Simulation summary

Formula & Space group & Case & Functional & Remark & Result & experiment \\
\hline
vanadium(III) sulfide & P$\bar{1}$ & $\mathrm{Se_{S}}$ center (site 2 of 3), 1/18 substitution & DFT (PBEsol) & - & substitution energy 0.5 eV & - \\
Mg14NbCu & P-6m2 & - & mTASK & - & electronic density of states near the Fermi level (within about 0.4 eV) 0.368 states/eV per atom & - \\
Sc$_6$Sn$_2$O & - & (0001)-cut slab, thickness ≈ 10 Å, indices referred to the ordered cell, Y substituted for the outermost Sc & optB88-vdW & - & E$_{vac}$ − E$_F$ 3.7 eV & - \\
tetragonal scheelite bismuth vanadate & - & $\mathrm{Mn_{V}}$ center, 1/4 substitution & DFT (r2SCAN) & - & substitution energy 3.8 eV & - \\
Sc$_3$Rh$_4$Cu & R$\bar{3}$m & neutral $\mathrm{Sc_{Rh}}$ center (14-fold site), 32-atom supercell, referenced to the pure elements & MACE-MPA-0 (machine-learned potential) & - & defect formation enthalpy ΔH$_f$ 1.8 eV & - \\
Mn$_3$NiSe$_6$ & R$\bar{3}$ & - & DFT (r2SCAN) & doubtful & magnetization M 0.9 μB/atom & - \\
EuAg$_5$ & P6/mmm & - & mBEEF & - & electronic density of states near the Fermi level (within about 0.4 eV) 0.971 states/eV per atom; spin polarization ratio near the Fermi energy 69.40 %; largest atomic spin magnetic moment 6.771 μ_B & - \\
PdSn$_4$ & C2/m & - & DFT-LDA & - & electronic density of states near the Fermi level (within about 0.4 eV) 0.455 states/eV per atom & - \\
LaCu$_2$GeSi & I4mm & $\mathrm{As_{Si}}$ center, 1/5 substitution & hybrid DFT (HSE06) & - & substitution energy -0.6 eV & - \\
CoAuAgSn2 & P3m1 & (11-20) surface, 6.5 Å film & PBEsol+DMFT & - & maximum PM-phase persistent d-shell moment 0.770 μ_B; maximum instantaneous local moment of a d shell 1.527 μ_B; quasiparticle mass enhancement 1.965 & - \\
NiCu15 & P-6m2 & neutral H interstitial, 48-atom cell, Cu-rich & PET-OMAD-S (machine-learned potential) & - & defect formation enthalpy ΔH$_f$ 0.0 eV & - \\
Rh3CoAl4 & P4/mmm & - & HSEsol & - & electronic density of states near the Fermi level (within about 0.4 eV) 0.183 states/eV per atom; spin polarization ratio near the Fermi energy 36.36 %; largest atomic spin magnetic moment 1.201 μ_B & - \\
SrPb$_2$B$_3$P$_3$O$_{15}$ & C2 & - & hybrid DFT (HSE06) & - & enthalpy of formation -2.4 eV atom⁻¹ & - \\
Sc$_3$PdAg$_3$O$_8$ & C2/m & - & hybrid DFT (HSE06) & - & calculated largest gap near E$_F$ 2.247 eV; calculated electronic gap between occupied and empty levels 2.247 eV & - \\
cadmium sulfide & P4$_2$/mnm & - & DFT (PBEsol) & - & Hill-averaged shear modulus G$_H$ 10.76 GPa; Young's modulus E in the Hill approximation 30.35 GPa; elastic stiffness constant C$_{11}$ 58.78 GPa; elastic stiffness constant C$_{12}$ 51.89 GPa; elastic stiffness constant C$_{13}$ 50.35 GPa; elastic stiffness constant C$_{33}$ 98.04 GPa & CdS (P63mc): Young's modulus = 45 GPa; CdS (hexagonal, P63mc): shear modulus = 15 GPa (polycrystal, 293 K) \\
Cd2Zn4S2Te3Se & C2 & - & DFT (r2SCAN) & - & enthalpy of formation -0.5 eV atom⁻¹ & - \\
Ba6PtS5 & C2/m & - & DFT (PBEsol) & - & Debye temperature from elastic constants 230.5 K & - \\
LaAuAs & P3m1 & - & PET-OMAD-S (machine-learned potential) & - & K$_0$ 85 GPa & - \\
Hg$_5$Se$_2$Te$_3$ & I$\bar{4}$m2 & - & DFT (r2SCAN) & - & unit-cell parameter a 4.560 Å; cell parameter along the c axis 31.90 Å; density 7.729 g cm⁻³; ⟨d$_{NN}$⟩ 2.761 Å; minimum nearest-neighbour distance 2.716 Å & - \\
LaScAl$_2$ & P4/mmm & - & DFT-LDA & - & electronic density of states near the Fermi level (within about 0.4 eV) 0.676 states/eV per atom & - \\
CaCoTeO$_5$(110) surface & C2/c & 10.1 Å thick film & DFT (r2SCAN) & - & largest atomic spin magnetic moment 2.506 μ_B & - \\
Ba2BiTaO6 & R-3 & Pb substituting for Bi, 1 in 4 & DFT-LDA & doubtful: it includes the strain energy of another functional's geometry & substitution energy 0.8 eV & - \\
KMg$_4$Sb$_3$ & P4/mmm & neutral $\mathrm{V_{Sb}}$ center (8-fold site), 32-atom supercell, referenced to the pure elements & PET-OMat-S (machine-learned potential) & - & defect formation enthalpy ΔH$_f$ 2.7 eV & - \\
Pd2CuAl3 & P-3m1 & (11-20) surface, 6.4 Å film & DFT (PBEsol) & - & surface energy γ 1.4 J/m² & - \\